MgZnO2 (Pmc21) with Ce on 6.25% of the Zn sites (1.3×10²¹ cm⁻³), ordered alloy, periodic array of neutral dopants, at the undoped r2SCAN lattice, no spin-orbit coupling by HSE06 on r2SCAN geometries (remark: not checked against measurements) -> Fermi level above the conduction band edge (undoped host with as many electrons in rigid bands) 1.103 eV, density of states at the Fermi level (undoped host with as many electrons in rigid bands) 2.2e+21 per eV per cm³
Ti_Zn-doped Zn2SnO4 (P4122) at 12.5% site fraction, 3.1×10²¹ Ti/cm³, periodic array of neutral dopants, site beside 6 O, at the undoped r2SCAN lattice, no spin-orbit coupling by r²SCAN (remark: not checked against measurements) -> Fermi level above the conduction band edge (undoped host with as many electrons in rigid bands) 1.912 eV, density of states at the Fermi level (undoped host with as many electrons in rigid bands) 3.6e+21 per eV per cm³
In2O3 (space group Ia-3) with 6.25% of the In atoms replaced by Ce (1.9×10²¹ cm⁻³), periodic array of neutral dopants, site beside 6 O, at the undoped r2SCAN lattice, site symmetry 2, no spin-orbit coupling by TASK on r2SCAN geometries (remark: not checked against measurements; another form is close in energy, and other methods may prefer it; dopant states pin the Fermi level, so the carrier count is an estimate) -> Fermi level above the conduction band edge 0.804 eV
MgZnO2 (Pmc21) with In on 12.5% of the Mg sites (2.6×10²¹ cm⁻³), ordered alloy, periodic array of neutral dopants, at the undoped r2SCAN lattice, no spin-orbit coupling by r²SCAN (remark: not checked against measurements) -> Fermi level above the conduction band edge (undoped host with as many electrons in jellium) 1.576 eV
anatase TiO2 (I41/amd) containing 9.1×10²⁰ cm⁻³ substitutional Sb on Ti sites (3.12% site fraction), periodic array of neutral dopants, at the undoped r2SCAN lattice, no spin-orbit coupling by r²SCAN (remark: not checked against measurements) -> Fermi level above the conduction band edge 0.308 eV
InGaZnO4 (R3m) with Sc on 11.1% of the Zn sites (1.4×10²¹ cm⁻³), crystal with Ga and Zn in separate layers, periodic array of neutral dopants, at the undoped r2SCAN lattice, no spin-orbit coupling by LAK on r2SCAN geometries (remark: not checked against measurements) -> Fermi level above the conduction band edge 1.278 eV
MgZnO2 in space group Pmc2₁ doped to 2.6×10²¹ cm⁻³ with Nb on the Mg sublattice (12.5% of sites), ordered alloy, periodic array of neutral dopants, at the undoped r2SCAN lattice, no spin-orbit coupling by HSE06 on r2SCAN geometries (remark: not checked against measurements) -> Fermi level above the conduction band edge 1.657 eV
3C-SiC (space group F-43m) with 1.56% of the C atoms replaced by Se (7.6×10²⁰ cm⁻³), periodic array of neutral dopants, at the undoped r2SCAN lattice, no spin-orbit coupling by TASK on r2SCAN geometries (remark: not checked against measurements; the Fermi level is uncertain) -> Fermi level above the conduction band edge 0.573 eV
Zr-doped α-Ga2O3 (space group R-3c), 1.56% Zr on the Ga sublattice, 6.5×10²⁰ cm⁻³, periodic array of neutral dopants, at the undoped r2SCAN lattice, no spin-orbit coupling by LAK on r2SCAN geometries (remark: not checked against measurements) -> Fermi level above the conduction band edge (undoped host with as many electrons in jellium) 0.865 eV
heavily F-doped In2O3 (Ia-3) with 1.04% substitution on the O sublattice (4.8×10²⁰ cm⁻³), periodic array of neutral dopants, at the undoped r2SCAN lattice, no spin-orbit coupling by TASK on r2SCAN geometries (remark: not checked against measurements) -> Fermi level above the conduction band edge (undoped host with as many electrons in jellium) 0.761 eV
anatase TiO2 (I41/amd) containing 9.1×10²⁰ cm⁻³ substitutional Ta on Ti sites (3.12% site fraction), periodic array of neutral dopants, at the undoped r2SCAN lattice, no spin-orbit coupling by r²SCAN (remark: not checked against measurements) -> Fermi level above the conduction band edge 0.318 eV
Zn2SnO4 (P4122) with Cl at 1.56% of the O positions and a dopant density of 7.7×10^20 cm^-3, periodic array of neutral dopants, site beside 3 Zn and 1 Sn, at the undoped r2SCAN lattice, no spin-orbit coupling by TASK on r2SCAN geometries (remark: not checked against measurements) -> Fermi level above the conduction band edge (undoped host with as many electrons in rigid bands) 0.888 eV, density of states at the Fermi level (undoped host with as many electrons in rigid bands) 1.6e+21 per eV per cm³
MgZnO2 (Pmc2₁) with Ce replacing 3.12% of the Zn atoms, a dopant density of 6.6×10²⁰ cm⁻³, ordered alloy, periodic array of neutral dopants, at the undoped r2SCAN lattice, no spin-orbit coupling by LAK on r2SCAN geometries (remark: not checked against measurements) -> Fermi level above the conduction band edge 0.714 eV
ZnTe (F-43m) with 6.25% of the Te atoms replaced by Cl (1.1×10²¹ cm⁻³), periodic array of neutral dopants, at the undoped r2SCAN+rVV10 lattice, no spin-orbit coupling by HSE06 on r2SCAN geometries (remark: not checked against measurements; the sampled k-points may miss some valleys) -> Fermi level above the conduction band edge (undoped host with as many electrons in jellium) 0.724 eV
crystalline GaAlAs2 (P-4m2) with 3.4×10²⁰ cm⁻³ of Te impurities at 1.56% As-site occupancy, ordered alloy, periodic array of neutral dopants, at the undoped r2SCAN lattice, no spin-orbit coupling by r²SCAN (remark: not checked against measurements; the sampled k-points may miss some valleys) -> Fermi level above the conduction band edge (undoped host with as many electrons in jellium) 0.355 eV
BP (F-43m) at a substitutional C doping level of 6.7×10²⁰ cm⁻³ (B-site dopant fraction x = 1.56%), periodic array of neutral dopants, at the undoped r2SCAN lattice, no spin-orbit coupling by r²SCAN (remark: not checked against measurements) -> Fermi level above the conduction band edge (undoped host with as many electrons in rigid bands) 0.193 eV, density of states at the Fermi level (undoped host with as many electrons in rigid bands) 5.2e+21 per eV per cm³
GaSb (F-43m) at a substitutional Te doping level of 5.5×10²⁰ cm⁻³ (Sb-site dopant fraction x = 3.12%), periodic array of neutral dopants, at the undoped r2SCAN+rVV10 lattice, no spin-orbit coupling by LAK on r2SCAN geometries (remark: not checked against measurements) -> Fermi level above the conduction band edge (undoped host with as many electrons in rigid bands) 0.464 eV, density of states at the Fermi level (undoped host with as many electrons in rigid bands) 3.2e+21 per eV per cm³
P-doped InGaZnO4 (R3m, 11.1% of Zn sites substituted, 1.4×10²¹ cm⁻³), crystal with Ga and Zn in separate layers, periodic array of neutral dopants, at the undoped r2SCAN lattice, site symmetry m, no spin-orbit coupling by r²SCAN (remark: not checked against measurements; the host is distorted throughout the cell; another form is close in energy, and other methods may prefer it) -> Fermi level above the conduction band edge (undoped host with as many electrons in rigid bands) 1.338 eV, density of states at the Fermi level (undoped host with as many electrons in rigid bands) 2.1e+21 per eV per cm³
MgZnO2 (Pmc2₁) with Al replacing 3.12% of the Zn atoms, a dopant density of 6.6×10²⁰ cm⁻³, ordered alloy, periodic array of neutral dopants, at the undoped r2SCAN lattice, no spin-orbit coupling by TASK on r2SCAN geometries (remark: not checked against measurements) -> Fermi level above the conduction band edge 0.687 eV
wurtzite CdSe (P63mc) with In on 1.39% of the Cd sites (2.4×10²⁰ cm⁻³), periodic array of neutral dopants, at the undoped r2SCAN+rVV10 lattice, no spin-orbit coupling by TASK on r2SCAN geometries (remark: not checked against measurements) -> Fermi level above the conduction band edge (undoped host with as many electrons in jellium) 0.687 eV
AlAs (F-43m) at a substitutional Se doping level of 3.4×10²⁰ cm⁻³ (As-site dopant fraction x = 1.56%), periodic array of neutral dopants, at the undoped r2SCAN lattice, no spin-orbit coupling by LAK on r2SCAN geometries (remark: not checked against measurements) -> Fermi level above the conduction band edge (undoped host with as many electrons in jellium) 0.198 eV
InSb (F-43m) at a substitutional Se doping level of 4.5×10²⁰ cm⁻³ (Sb-site dopant fraction x = 3.12%), periodic array of neutral dopants, at the undoped r2SCAN+rVV10 lattice, no spin-orbit coupling by LAK on r2SCAN geometries (remark: not checked against measurements; the sampled k-points may miss some valleys) -> Fermi level above the conduction band edge (undoped host with as many electrons in jellium) 0.859 eV
HfS2 (P-3m1) with 5.56% of the S sites occupied by Br (1.7×10²¹ cm⁻³), bulk layered crystal, periodic array of neutral dopants, at the undoped r2SCAN+rVV10 lattice, no spin-orbit coupling by HSE06 on r2SCAN+rVV10 geometries (remark: not checked against measurements) -> Fermi level above the conduction band edge (undoped host with as many electrons in jellium) 0.185 eV
cubic BN (F-43m) doped with Ge on 3.12% of the B sites (2.7×10²¹ cm⁻³), periodic array of neutral dopants, at the undoped r2SCAN lattice, no spin-orbit coupling by LAK on r2SCAN geometries (remark: not checked against measurements) -> Fermi level above the conduction band edge (undoped host with as many electrons in rigid bands) 0.721 eV, density of states at the Fermi level (undoped host with as many electrons in rigid bands) 6e+21 per eV per cm³
Sb-doped InGaZnO4 (R3m, 25% of Zn sites substituted, 3.1×10²¹ cm⁻³), crystal with Ga and Zn in separate layers, periodic array of neutral dopants, at the undoped r2SCAN lattice, site symmetry 1, no spin-orbit coupling by r²SCAN (remark: not checked against measurements; the host is distorted throughout the cell; another form is close in energy, and other methods may prefer it) -> Fermi level above the conduction band edge (undoped host with as many electrons in rigid bands) 1.979 eV, density of states at the Fermi level (undoped host with as many electrons in rigid bands) 3.4e+21 per eV per cm³
AlSb (F-43m) at a substitutional Te doping level of 5.4×10²⁰ cm⁻³ (Sb-site dopant fraction x = 3.12%), periodic array of neutral dopants, at the undoped r2SCAN+rVV10 lattice, no spin-orbit coupling by HSE06 on r2SCAN geometries (remark: not checked against measurements; the sampled k-points may miss some valleys) -> Fermi level above the conduction band edge 0.190 eV
InGaZnO4 (R3m) with [Zr_Zn] = 4.9×10²⁰ cm⁻³ (4% of all Zn sites), crystal with Ga and Zn in separate layers, periodic array of neutral dopants, at the undoped r2SCAN lattice, no spin-orbit coupling by TASK on r2SCAN geometries (remark: not checked against measurements) -> Fermi level above the conduction band edge (undoped host with as many electrons in jellium) 1.061 eV
wurtzite CdSe (P63mc) with I on 2.78% of the Se sites (4.9×10²⁰ cm⁻³), periodic array of neutral dopants, at the undoped r2SCAN+rVV10 lattice, no spin-orbit coupling by LAK on r2SCAN geometries (remark: not checked against measurements) -> Fermi level above the conduction band edge (undoped host with as many electrons in jellium) 1.017 eV
CdTe (F-43m) at a substitutional Br doping level of 4.5×10²⁰ cm⁻³ (Te-site dopant fraction x = 3.12%), periodic array of neutral dopants, at the undoped r2SCAN+rVV10 lattice, no spin-orbit coupling by LAK on r2SCAN geometries (remark: not checked against measurements; the sampled k-points may miss some valleys) -> Fermi level above the conduction band edge (undoped host with as many electrons in jellium) 0.967 eV
hexagonal InN (P63mc) in which Ge substitutes for 1.39% of the In (dopant concentration 4.5×10²⁰ cm⁻³), periodic array of neutral dopants, at the undoped r2SCAN lattice, no spin-orbit coupling by r²SCAN (remark: not checked against measurements) -> Fermi level above the conduction band edge (undoped host with as many electrons in rigid bands) 1.253 eV, density of states at the Fermi level (undoped host with as many electrons in rigid bands) 1.1e+21 per eV per cm³
cubic SrTiO3 (Pm-3m) with a 1.23% H fraction on the O sublattice (6.2×10²⁰ cm⁻³), periodic array of neutral dopants, at the undoped r2SCAN lattice, no spin-orbit coupling by TASK on r2SCAN geometries (remark: not checked against measurements) -> Fermi level above the conduction band edge (undoped host with as many electrons in jellium) 0.103 eV
BAs (F-43m) with 6.25% of the As atoms replaced by S (2.3×10²¹ cm⁻³), periodic array of neutral dopants, at the undoped r2SCAN lattice, no spin-orbit coupling by LAK on r2SCAN geometries (remark: not checked against measurements) -> Fermi level above the conduction band edge (undoped host with as many electrons in jellium) 0.437 eV